DFT results

## monoclinic Li4NiTeO6 (C2, No. 5)
r2SCAN results
largest spin moment on one atom: 1.660 μB

## KMgNiO6I (P312), +3.6% biaxial strain in the (0001) plane, other dimensions held
HSEsol results
largest spin moment on one atom: 1.712 μB

## cubic calcium manganite (Pm-3m, No. 221)
r2SCAN results
largest spin moment on one atom: 2.651 μB
experiment: CaMnO3 (orthorhombic perovskite, Pnma): ordered moment 2.75 μB (for Mn)

## cobalt(II) chloride, nanosheet
PBEsol results
largest spin moment on one atom: 2.471 μB